Simulation summary

compound; symmetry; case; functional; remark; segregation energy (on the tighter site in the fault plane, negative if bound) [eV]
elemental ruthenium; P6₃/mmc; Se_Ru at the (101̄1) CTB; r2SCAN; not checked against measurements; -0.877